First-principles data

We ran PET-OMAD-S (machine-learned potential) on L1₁-ordered CuPt (at 12 GPa) and found that its enthalpy relative to the CsCl type structure is -56.57 meV/atom. When ReW (R-3m) (at 16 GPa) is calculated with SCAN (remark: doubtful: it includes the strain energy of another functional's geometry), the enthalpy relative to the CsCl type structure is 228.8 meV/atom. We ran PET-OMat-S (machine-learned potential) on tetragonal FeCo (at 7.5 GPa) and found that its enthalpy relative to the CsCl type structure is 0.000 meV/atom. We ran LDA on PdFe (R-3m) (at 1.5 GPa) (remark: doubtful: it includes the strain energy of another functional's geometry) and found that its enthalpy relative to the CsCl type structure is -92.69 meV/atom.